clean W(110), Cl atom (bonded to 3 W of the surface; one of 4 alike) of reacted SnCl4 (split into Sn (on W) and 4 × Cl (on W)), coverage 0.88 per nm² by r2SCAN ΔSCF on r2SCAN+rVV10 geometries (remark: not checked against measurements; other products may be lower) → core-level Cl 2p3/2 binding-energy shift (relative to Cl bonded to Sn in gaseous SnCl4, after adding the adsorbate-free surface's work function) -1.79 eV, initial-state part of the Cl 2p3/2 shift (relative to Cl bonded to Sn in gaseous SnCl4, after adding the adsorbate-free surface's work function) 1.03 eV, final-state (screening) part of the Cl 2p3/2 shift (relative to Cl bonded to Sn in gaseous SnCl4, after adding the adsorbate-free surface's work function) -2.82 eV
hydroxyl-covered (0001) face of alpha-Al2O3 bearing 15.3 bridged OH groups per square nanometre, Cl atom (in ClZr; bonded to Zr) of the adsorbed product of the step O-H* + (O)2ZrCl2* → (O)3ZrCl* + HCl (earlier: ZrCl4 binds at O-H and loses Cl as HCl, then the grafted group loses Cl as HCl to another O-H), coverage 0.73 per nm² by HSE06 ΔSCF on r2SCAN+rVV10 geometries (remark: not checked against measurements; the product may have lower forms) → core-level Cl 2p3/2 binding-energy shift (relative to Cl bonded to Zr in gaseous ZrCl4) -3.13 eV
SiO2 (amorphous, dried, strained and exposed Si, free OH: 1.4/nm²), Cl atom (bonded to Hf, and to Si of the surface; Cl-Hf 2.65 Å, Cl-surface Si 2.21 Å) of intact adsorbed HfCp2Cl2, coverage 0.69 per nm² by r2SCAN ΔSCF on r2SCAN+rVV10 geometries (remark: not checked against measurements; one small patch, and a learned potential made the glass; the surface is metastable, as it has a lower form) → core-level Cl 2p3/2 binding-energy shift (relative to Cl bonded to Hf in gaseous HfCp2Cl2) 1.80 eV, initial-state part of the Cl 2p3/2 shift (relative to Cl bonded to Hf in gaseous HfCp2Cl2) 2.48 eV, final-state (screening) part of the Cl 2p3/2 shift (relative to Cl bonded to Hf in gaseous HfCp2Cl2) -0.68 eV
Ir(111) slab with a p(2×2) array of O adatoms in threefold fcc positions (¼ monolayer), Cl atom (in ClSn; bonded to Sn) of reacted SnCl4 (split into ClSn (on Ir) and 3 × Cl (on Ir)), coverage 0.98 per nm² by RPBE ΔSCF on r2SCAN+rVV10 geometries (remark: not checked against measurements; other products may be lower) → core-level Cl 2p3/2 binding-energy shift (relative to Cl bonded to Sn in gaseous SnCl4, after adding the adsorbate-free surface's work function) -2.90 eV
bare, unpassivated amorphous HfO2, Cl atom (bonded to Hf of the surface) of reacted SiMe3Cl (split into C3H9Si (on O) and Cl (on Hf)), coverage 0.84 per nm² by HSE06 ΔSCF on r2SCAN+rVV10 geometries (remark: not checked against measurements; one small patch, and a learned potential made the glass; other products may be lower) → core-level Cl 2p3/2 binding-energy shift (relative to Cl bonded to Si in gaseous SiMe3Cl) -1.72 eV
clean Co(0001), Cl atom (bonded to Mo) of intact adsorbed MoOCl4, coverage 1.19 per nm² by PBEsol ΔSCF on r2SCAN+rVV10 geometries (remark: not checked against measurements; at best metastable, as a reacted form is lower; a charge-transfer final state, so the main line may lie higher) → core-level Cl 2p3/2 binding-energy shift (relative to Cl bonded to Mo in gaseous MoOCl4, after adding the adsorbate-free surface's work function) -2.93 eV